Calculated properties

| Compound | Symmetry | System | Functional | Remark | Result |
|---|---|---|---|---|---|
| rhombohedral BS | - | arsenic substituting for sulfur, defect formation energy minimized over growth conditions | r²SCAN+rVV10 with HSE06 band edges | further charges may be stable | defect formation energy E^f for a mid-gap Fermi level 0.59 eV |
| monoclinic Ga2O3 | - | pair made of silicon substituting for gallium and indium substituting for gallium | r²SCAN | - | E(d = 4.47 Å) − E(nearest pair) for q = +1 (lowest found) 0.07 eV |
| Au4Al (111) | P213 | terminated by 3 Au, with 3 Al beneath | r²SCAN | - | vacuum work function 5.0 eV |
| Sc11Nb3O24 | P1 | native oxygen interstitial | HSE06 | - | (+/0) charge transition level above the VBM 0.94 eV; (+/0) charge transition level below the CBM 3.86 eV; (0/2-) charge transition level above the VBM 1.90 eV; (0/2-) charge transition level below the CBM 2.90 eV |
| cassiterite (SnO2) | - | pair made of hydrogen at an interstitial site and an oxygen vacancy | HSE06 | the atom fills the vacancy | metastable (2+/+) charge transition level above the VBM 1.57 eV; metastable (2+/+) charge transition level below the CBM 1.27 eV |
| WRu6Al5 (001) | Cmmm | terminated by a half layer of Al, with 3 Ru beneath | r²SCAN | - | vacuum work function 4.0 eV |
| Mg4SnSe6 | Cc | Al on Sn's site | HSE06 | - | (+/-) charge transition level above the VBM 0.82 eV; (+/-) charge transition level below the CBM 1.86 eV |
| YGaS3 | Ama2 | sulfur vacancy, Wyckoff site 4b, x = 0.25, y = 0.07, z = 0.71 | r²SCAN+rVV10 with HSE06 band edges | - | E_ZPL (hole capture, initial charge 0) 1.61 eV; Franck–Condon relaxation energy on hole trapping by the 0 charge state 1.30 eV; mean phonon energy ħω for hole capture at q = 0 18 meV; lower-bound Huang-Rhys factor for capture of a hole by the defect with charge 0 71.5; classical energy barrier for hole capture by multiphonon emission at charge 0 0.02 eV |
| rutile GeO2 | P42/mnm | As on Ge's site next to N on O's site | HSE06 | As_Ge–N_O(+4) has rearranged away from the named sites; As_Ge–N_O(+4) may not be converged | binding energy (As_Ge^{+} + N_O^{3+} → (As_Ge–N_O)^{4+}, positive = bound) -0.25 eV |
| VAuGa (101) | P4/nmm | Au-terminated, with V beneath | r²SCAN | - | sphere-integrated magnetisation of the outermost vanadium atoms 2.07 Bohr magnetons |
| In4As3P | Pmm2 | O on As's site, site 2g at 0 0.25 0.75, in the growth that favours it most | r²SCAN+rVV10 with HSE06 band edges | - | formation energy (charge +1, Fermi level at VBM) 1.21 eV; formation energy (charge 0, Fermi level at VBM) 1.84 eV |
| IrAs3 | Im-3 | (310) surface, ending in As over 2 Ir, from the bulk band edges | HSE06 | - | CBM depth below vacuum 3.8 eV |
| Li2CoSiO4 | Pna21 | (210) surface, ending in 2 Li over 2 O | r²SCAN+U | - | outward relaxation of surface Li atoms relative to the slab center -0.12 Å |
| MgCd2ZnO4 | Imma | lithium substituting for zinc, defect formation energy minimized over growth conditions | r²SCAN with HSE06 band edges | further charges may be stable | formation energy (charge +1, Fermi level at VBM) 1.48 eV; formation energy (charge 0, Fermi level at VBM) 1.27 eV; formation energy (charge -1, Fermi level at VBM) 1.44 eV |
| SrB2O4 | Pbcn | samarium substituting for strontium, defect formation energy minimized over growth conditions | r²SCAN with HSE06 band edges | - | defect formation energy E^f for a mid-gap Fermi level -0.37 eV |
| Sr3Te2S (10-10) | P-3m1 | terminated by Sr (out of SrTe), with Te (out of SrTe) and SrS beneath, from the bulk band edges | r²SCAN+rVV10 | - | E_vac − E_VBM 2.9 eV |
| A15 Zr3Sn (110) | Pm-3n | Zr-terminated, with Zr and Zr beneath | r²SCAN | - | vacuum work function 3.3 eV |
| Zn2As2O7 | C2/c | zinc vacancy, 8f site at (0.18, 0.31, 0.71), most favorable growth conditions for the defect | r²SCAN with HSE06 band edges | - | defect formation energy E^f for a mid-gap Fermi level 3.29 eV |
| Cu2CdGeTe4 | I-42m | Cd and Cu on each other's sites, charge: 0 | r²SCAN+rVV10 | - | total energy change on exchanging the positions of two nearby atoms 0.26 eV |
| Rb4Th2(P2Se6)3 | P-1 | P vacancy, site 2i at 0.22 0.09 0.85, in the growth that favours it most | r²SCAN+rVV10 with HSE06 band edges | further charges may be stable | formation energy (charge +3, Fermi level at VBM) 0.67 eV; formation energy (charge +2, Fermi level at VBM) 0.75 eV; formation energy (charge +1, Fermi level at VBM) -0.03 eV; formation energy (charge 0, Fermi level at VBM) 1.23 eV; formation energy (charge -1, Fermi level at VBM) 2.36 eV |
| FeSnZr | I4/mcm | random alloy | r²SCAN | The cell didn't keep the structure that is given, since it was strained by 4%, so its values are those of a distorted form | average sphere-integrated spin moment magnitude per Fe atom 2.43 Bohr magnetons; average sphere-integrated spin moment magnitude per Zr atom 0.08 Bohr magnetons |
| DyMoO4Cl | C2/m | chlorine vacancy | r²SCAN with HSE06 band edges | further charges may be stable | E_ZPL (hole capture, initial charge 0) 2.51 eV; Franck–Condon relaxation energy on hole trapping by the 0 charge state 1.18 eV; mean phonon energy ħω for hole capture at q = 0 74 meV; lower-bound Huang-Rhys factor for capture of a hole by the defect with charge 0 15.9; classical energy barrier for hole capture by multiphonon emission at charge 0 0.37 eV; luminescence peak if a centre of charge 0 captures a hole radiatively 1.33 eV |
| ZnPt3O6 (001) | Cmmm | terminated by a half layer of Pt2O2, with ZnPtO4 beneath, from the bulk band edges | r²SCAN | - | CBM depth below vacuum 5.6 eV |
| Ba4RuIr2O10 (010) | Cmc21 | terminated by 2 O, with 2 Ba and RuIrO2 beneath | r²SCAN | - | sphere-integrated magnetisation of the outermost ruthenium atoms 1.10 Bohr magnetons |